Calculated properties

amorphous InGaZnO4 generated with a cooling rate of 270 K/ps, O atom (bonded to 1 In, 1 Ga and 2 Zn; to 1 In, 1 Ga and 1 Zn without the defect; 2.94 Å from the defect) at interstitial H (charge -1; as H on metal; nearest metals Ga at 1.6 Å, Ga at 2.2 Å, In at 2.2 Å, Ga at 2.8 Å and Zn at 3.0 Å) by HSE06 on r2SCAN geometries (remark: such values missed their lab check; a learned potential made the glass; usually not the lowest form at this charge) => ¹⁷O quadrupole coupling constant (C_Q) 3.93 MHz